DFT results

Task: estimate the r²SCAN molecular dynamics result for the recoil ejection of Rh from the surface of bare Rh(111) (kick along the outward normal to the Rh atom, which has 9 Rh-Rh bonds to the surface and is outermost, 0.75 nm² cell at 0 K, one trajectory after a recoil of 7.48 eV).
Answer: Rh height change z(15 fs) − z(0) 0.55 Å, Rh height change z(30.61 fs) − z(0) 1.09 Å, Rh height change z(44.8 fs) − z(0) 1.53 Å, Rh height change z(64.11 fs) − z(0) 2.07 Å, Rh height change z(83.07 fs) − z(0) 2.51 Å and Rh height change z(110.9 fs) − z(0) 3.04 Å